Computed values

Calculations on a neutral vacancy on the In sublattice (VIn) in Y3Rh2AgIn3 intermetallic (P31m, no. 157) (27-atom supercell) with DFT-r2SCAN yield a mean outward displacement of first-shell atoms from the defect site of -0.633 Å and a largest displacement magnitude among host-lattice atoms of 2.473 Å.
Calculations on a Pt-on-Cu substitution (PtCu) in chalcopyrite CuBSe2 (1-in-10 replacement) with DFT-r2SCAN yield a unit-cell parameter a of 5.321 Å, a c-axis lattice parameter of 9.607 Å, an average bond length at the dopant site (4 nearest neighbors) of 2.450 Å and a relative change in volume per atom of 0.630 %.
Calculations on the (100) facet of Mg3Rh2Zn4 intermetallic (C2/m, no. 12) (8.3 Å thick layer) with HSE12s yield a computed electronic band gap of 0.00 eV.
With r2SCAN+D3(BJ)-ATM, we obtain for NaSrLaF6 (P3) a computed widest band gap in the vicinity of the Fermi level of 7.426 eV and a computed highest occupied to lowest unoccupied eigenvalue gap of 7.426 eV.
With DFT-PBEsol, we obtain for a Pd-on-Pt substitution (PdPt) in Nb2Mn3Pt intermetallic (P63/mmc, no. 194) (1-in-6 replacement) an average DOS within approximately ±0.4 eV of the Fermi level of 1.005 states/eV per atom.
With BEEF-vdW, we obtain for a thin (100)-oriented layer of Zr2PdNi2 intermetallic (thickness t ≈ 10 Å (ordered-cell indices), Au substitution at the outermost Ni sites) an average DOS within approximately ±0.2 eV of the Fermi level of 0.786 states/eV per atom.
With vdW-DF-cx, we obtain for Y6BS5 (C2/m, no. 12) an average DOS within approximately ±0.4 eV of the Fermi level of 0.327 states/eV per atom.
With DFT (LDA), we obtain for a Na-on-Zn substitution (NaZn) in chalcopyrite ZnSnAs2 (1-in-8 replacement) (remark: doubtful) a net spin magnetic moment per cell of 0.003 Bohr magnetons and a highest spin magnetic moment among all atomic sites of 0.000 Bohr magnetons.
Calculations on a neutral vacancy on the S sublattice (VS) (3-fold site) in GaSeS (P1, no. 1) (relative to the pure elements, supercell of 36 atoms) with SCAN+rVV10 (remark: doubtful: it includes the strain energy of another functional's geometry) yield a defect formation energy of 2.65 eV.
Calculations on MgZn2S2Se(100) (Imm2, no. 44) (11.7 Å thick layer) with DFT-r2SCAN yield a surface energy of 0.50 J m⁻².
Calculations on a Cd-on-Ga substitution (CdGa) (4-fold site) in magnesium zinc gallium oxide (MgZnGa4O8) (R3m, no. 160) (1-in-16 replacement) with DFT-PBEsol (remark: doubtful: the moment doesn't fit the electron count, so bands are partly filled on this k-mesh) yield a net spin magnetic moment per cell of 0.887 Bohr magnetons and a highest spin magnetic moment among all atomic sites of 0.047 Bohr magnetons.
Calculations on TiPtAu (P4/nmm) with DFT-r2SCAN yield a ΔEf of -0.79 eV per atom.
Calculations on the (101) facet of IrAuSn4 intermetallic (P4/mmm, no. 123) (7.5 Å thick layer) with DFT-r2SCAN yield a surface energy of 0.52 J m⁻².
With DFT-PBEsol, we obtain for CsUO3Br (P21/m, no. 11) an atomic volume of 23.5 Å³/atom.
Calculations on the (101) facet of Pt2Pd3Cu intermetallic (P4/mmm, no. 123) (10.7 Å thick layer) with HSE12s yield a computed electronic band gap of 0.00 eV.
With r2SCAN+rVV10, we obtain for Heusler TaNi2Ga an average DOS within approximately ±0.2 eV of the Fermi level of 0.508 states/eV per atom and a ⟨vF⟩ of 3.923 10⁵ m/s.
With DFT-PBEsol, we obtain for a neutral vacancy on the Mn sublattice (VMn) in MnPt2Ni5 intermetallic (Pmmm, no. 47) (32-atom supercell) an average DOS within approximately ±0.4 eV of the Fermi level of 1.427 states/eV per atom, a spin polarisation of the electronic states near the Fermi level of -24.62 %, a net spin magnetic moment per cell of 23.46 Bohr magnetons and a highest spin magnetic moment among all atomic sites of 3.159 Bohr magnetons.
Calculations on Pt2Pd2SiGe (P4mm, no. 99) with DFT-PBEsol yield an average DOS within approximately ±0.4 eV of the Fermi level of 0.205 states/eV per atom.
Calculations on TiAlMo12 (P2/m) with MACE-MPA-0 (machine-learned potential) yield a transverse acoustic velocity vT in polycrystalline form of 3.356 km/s and a ΘD (elastic) of 447.8 K.
Calculations on tantalum vanadium carbide (Ta3V2C5) (I4/mmm, no. 139) with DFT-PBEsol yield an incompressibility of 329 GPa.
Calculations on a Bi-on-Mg substitution (BiMg) in wurtzite MgSe (1-in-24 replacement) with MACE-MPA-0+D3(BJ) (machine-learned potential) yield a substitution energy E_sub of 3.00 eV.
With DFT-HSE06, we obtain for Ca substituting for La (4-fold site) in La3NbO7 (Cmcm) (16.7% Ca) (remark: doubtful: the run may have ended in a false, metastable or unconverged electronic or spin state) a computed widest band gap in the vicinity of the Fermi level of 3.945 eV, a computed highest occupied to lowest unoccupied eigenvalue gap of 0.000 eV and a highest spin magnetic moment among all atomic sites of 0.140 Bohr magnetons. In experiments on undoped La3NbO7 (phase not stated), the band gap is 3.9 eV (powder).
With DFT-PBEsol, we obtain for a Na-on-Ni substitution (NaNi) in L10 NiPt (1-in-16 replacement) a unit-cell parameter a of 2.689 Å, a c-axis lattice parameter of 3.595 Å, an average bond length at the dopant site (12 nearest neighbors) of 2.686 Å and a relative change in volume per atom of 1.223 %.
With DFT-PBEsol, we obtain for rubidium lithium lutetium chloride (Rb2LiLuCl6) (Fm-3m, no. 225) a unit-cell parameter a of 10.16 Å. Experiment gives Rb2LiLuCl6 (Fm-3m) a = 10.269 Å (elpasolite (cubic K2NaAlF6 type), powder X-ray diffraction).